Simulation summary

r²SCAN+rVV10 gives the etch step (*Ge)(*GeH)2GeH + H2O(g) → (*Ge)(*GeH)2Ge(OH) + H2(g) (H2O replacing H) on Ge(110) with a single hydrogen atom chemisorbed on each first-layer germanium atom (simulation cell of 1.36 nm²) a length of the new Ge-O bond in the product of 1.81 Å.

r²SCAN+rVV10 gives the etch step (*Si)2(*SiH)GeH + H2O2(g) → (*Si)2GeH(OH) + *SiH(OH) (H2O2 breaking the Ge-Si dimer bond) on Si0.5Ge0.5(100)-(2×1), with one H on each dimer atom (at a site where one Ge atom starts bonded to H at 1.54, Si at 2.40, Si at 2.41, Si at 2.44 Å, 1.22 nm² cell) (remark: one random arrangement of the alloy) a length of the new Ge-O bond in the product of 1.83 Å and a length of the new Si-O bond in the product of 1.62 Å.